## Bi2AsSeS (C2/m)
r2SCAN+D4 results
remark: doubtful: it includes the strain energy of another functional's geometry
ΔH_f: -0.3 eV atom⁻¹

## AgPbBr₃ (No. 6), +2.4% biaxial strain in the (001) plane, other dimensions held
sX-LDA results
calculated minimum direct band gap: 3.372 eV

## Ta2WTi (F-43m)
r2SCAN results
incompressibility: 202 GPa

## BaLaPt2Bi2 (P-3m1)
optPBE-vdW results
D(E) averaged from about 0.2 eV below to about 0.2 eV above E_F: 0.521 states/eV per atom

## Ti₂NbCu (No. 225)
HSE06 results
D(E) averaged from about 0.2 eV below to about 0.2 eV above E_F: 0.786 states/eV per atom
Fermi-surface average of v_F: 3.032 10⁵ m/s
VRH shear modulus G: 57.77 GPa
polycrystalline Young's modulus (Hill): 152.5 GPa
second-order elastic constant C11: 210.5 GPa
second-order elastic constant C12: 106.0 GPa

## carborundum (SiC) (No. 187), -3% uniaxial strain along [0001]
GFN1-xTB (tight binding) results
calculated energy gap: 2.1 eV
experiment: unstrained SiC (4H, P63mc): band gap 3.23 eV (approximate)

## ScPtSn (No. 186)
LAK results
remark: doubtful: it includes the strain energy of another functional's geometry
ΔH_f: -0.9 eV atom⁻¹

## TiCoPtCu (No. 216)
RPA@PBEsol results
remark: doubtful: it includes the strain energy of another functional's geometry
ΔH_f: -0.4 eV atom⁻¹